First-principles data

Within DFT (PBEsol), tetragonal SnLa₂Se (space group P4/mmm) is found to have a K0 of 60 GPa.
trigonal PbBe₂S₃ (space group P3̄m1) was studied in PET-MAD-S 1.6 (machine-learned potential), where its K0 equals 92 GPa.